First-principles data

Within DD-RSH-CAM, AlSi2C2N (No. 36) is found to have a theoretical difference between the lowest direct and fundamental band gaps (E_dir − E_g) in DD-RSH-CAM of 0.58 eV.
Within DD-RSH-CAM with spin-orbit coupling, CuAl2PN4 (No. 121) is found to have a theoretical difference between the lowest direct and fundamental band gaps (E_dir − E_g) in DD-RSH-CAM of 1.12 eV.
Within DD-RSH-CAM with spin-orbit coupling, Ba4Nb2O9 (P63/m) is found to have a theoretical difference between the lowest direct and fundamental band gaps (E_dir − E_g) in DD-RSH-CAM of 0.00 eV.
Rb(As4O6)(BF4) (No. 216) was studied in DD-RSH-CAM with spin-orbit coupling, where its theoretical difference between the lowest direct and fundamental band gaps (E_dir − E_g) in DD-RSH-CAM equals 0.15 eV.
Within DD-RSH-CAM with spin-orbit coupling, ZnSi2CN2 (No. 186) is found to have a theoretical difference between the lowest direct and fundamental band gaps (E_dir − E_g) in DD-RSH-CAM of 0.11 eV.
Within DD-RSH-CAM with spin-orbit coupling, epsilon-Bi2O3 (Pccn) is found to have a theoretical difference between the lowest direct and fundamental band gaps (E_dir − E_g) in DD-RSH-CAM of 0.00 eV.
Sc4InN5 (I4/m) was studied in DD-RSH-CAM with spin-orbit coupling, where its theoretical difference between the lowest direct and fundamental band gaps (E_dir − E_g) in DD-RSH-CAM equals 0.53 eV.
Ta3Ir4Al2Sb3 (No. 215) was studied in DD-RSH-CAM with spin-orbit coupling, where its theoretical difference between the lowest direct and fundamental band gaps (E_dir − E_g) in DD-RSH-CAM equals 0.02 eV.
Within DD-RSH-CAM with spin-orbit coupling, W3SeF16 (No. 2) is found to have a theoretical difference between the lowest direct and fundamental band gaps (E_dir − E_g) in DD-RSH-CAM of 0.02 eV.
Na3H5Se4O16 (No. 2) was studied in DD-RSH-CAM with spin-orbit coupling, where its theoretical difference between the lowest direct and fundamental band gaps (E_dir − E_g) in DD-RSH-CAM equals 0.00 eV.
Within DD-RSH-CAM with spin-orbit coupling, SrBAsO5 (P31) is found to have a theoretical difference between the lowest direct and fundamental band gaps (E_dir − E_g) in DD-RSH-CAM of 0.02 eV.
Within DD-RSH-CAM with spin-orbit coupling, ZnBeGe2N4 (I-4) is found to have a theoretical difference between the lowest direct and fundamental band gaps (E_dir − E_g) in DD-RSH-CAM of 0.00 eV.